First-principles data

[DFT (PBEsol)] Cs(110) (space group Fm-3m, cubic), t_film = 16.1 Å: work function Φ = 2.0 eV; vs measured: Cs (bcc, Im-3m): work function = 2.18 eV (single crystal, (110) face)
[WC] rhombohedral Bi(0001), t_film = 7.8 Å: work function Φ = 4.0 eV; vs measured: Bi (R-3m): work function = 4.4 eV (average of many determinations)
[DFT (LDA)] HgGeSb2(11-20) (space group R3m, rhombohedral), t_film = 6.7 Å: work function Φ = 4.9 eV
[optB88-vdW] PtAs2(001) (space group C2/m, monoclinic), t_film = 5.5 Å: work function Φ = 4.5 eV
[DFT (r2SCAN)] PdNiSi2(110) (space group Pmm2, orthorhombic), t_film = 4.6 Å: work function Φ = 4.9 eV
[DFT (LDA)] NiZnS4(010) (space group P2_1/c, monoclinic), t_film = 11.4 Å: work function Φ = 4.9 eV
[DFT (LDA)] WRu3(0001) (space group P6_3/mmc, hexagonal), t_film = 4.3 Å: work function Φ = 4.9 eV
[DFT (PBE)] TiSnSe4, Bi substituting for Se (next to 1 Sn and 2 Ti) in a sheet, 6.25% Bi (remark: doubtful): work function Φ = 5.2 eV
[RPBE] Li2MgPb(0001) (space group P6_3/mmc, hexagonal), t_film = 17.3 Å (remark: doubtful: the k-mesh, or the interpolation on it, may be too coarse): work function Φ = 2.9 eV
[DFT (PBE)] GeO2, (001) film, about 9 Å thick, with S for the outermost O: work function Φ = 4.6 eV
[RPBE] Co2Cu (space group C2/m), (100) surface, 9.0 Å film: work function Φ = 4.3 eV
[DFT (PBE)] Ni4InSb (space group P-6m2), (11-20) surface, 4.3 Å film: work function Φ = 4.5 eV